First-principles data

mBJ predicts that TiSiC2 (P63mc) (+0.75% uniaxial strain along [11-20]) has a calculated Eg (direct) of 1.768 eV.

DFT-PBEsol predicts that orthorhombic Co1 Pt5 (Amm2) has an enthalpy of formation of 0.0 eV atom⁻¹.

DFT (r2SCAN) gives La3Y2LuO9 (P3m1) (-2.25% biaxial strain in the (10-10) plane, other dimensions held) an E_strained − E_unstrained of 14.88 meV atom⁻¹ and an average in-plane stress (tensile positive) of -7.125 GPa.

hybrid DFT (HSE06) gives orthorhombic Cl5 La3 O4 Ti1 (Pnma) ((100) plane strained biaxially by -3%) a CBM effective mass of 2.00 m_0.